First-principles data

compound  space group  functional  result
NaBeH3  P212121  HSE06  average volume per atom 10.2 Å³ per atom
LiTaMoO6  P-421m  r2SCAN  computed Eg 2.71 eV